[DFT (PBEsol)] Cu diffusing along the Σ11 (332)[1-10] STGB of fcc Al (remark: the same calculation in r2SCAN missed its lab check): solute segregation energy from the preferred site in bulk aluminum (negative for binding) = -0.50 eV